Within harmonic transition-state theory on r2SCAN+rVV10//rev-vdW-DF2, the reaction Al(N(CH3)2)(dmap)* → Al(N(CH3)2)* + dmap* on Al-terminated NiAl(100) (dmap: 1-dimethylamino-2-propoxide) (remark: the same calculation in rev-vdW-DF2 missed its lab check on barriers; only an estimate, as no saddle converged) is found to have a log10 of the forward rate constant in s⁻¹ (200 °C) of 2.0, a log10 of the forward rate constant in s⁻¹ (300 °C) of 4.1, a log10 of the forward rate constant in s⁻¹ (400 °C) of 5.6 and a log10 of the backward rate constant in s⁻¹ (300 °C, per site at unit coverages) of 3.8.
Within optB88-vdW//rev-vdW-DF2, Hf(CH3O)* → Hf* + CH3O* (HfSi(210), b < c < a, Si-terminated) (remark: this method puts whole depositions too far uphill) is found to have a reaction energy (each species adsorbed separately) of 0.97 eV.
The complex formed by a F atom occupying an O lattice site and a Ge atom occupying an Al lattice site in sapphire (alumina) (charge +1, spin 1/2, about C1 symmetry, nucleus: F with 3 Al at 1.82 to 2.12 Å, part of the defect, 2.3 Å from the atom with the most spin) was studied in PBEsol on HSE06 geometries (remark: this charge is never the stable one), where its net spin on the atom (in its Voronoi cell) equals 0.090 electrons.
Within r2SCAN ΔSCF on HSE06 geometries, a Ga atom (bonded to 1 N at 1.78 Å and 2 O at 1.78 to 1.79 Å; bonded to the added N; 0.8 Å into the amorphous InGaZnO4 from the interface) at an O vacancy with 2 N in place of 2 O beside it (charge 0; 0.6 Å into the amorphous InGaZnO4 from the interface) in a stack of amorphous Al2O3 on amorphous InGaZnO4 (remark: atoms' shifts narrowly missed their lab check; one small model of the interface; includes a wider rearrangement of the stack) is found to have a core-level Ga 2p binding-energy shift (relative to the mean line inside the amorphous InGaZnO4 without the defect) of 0.12 eV.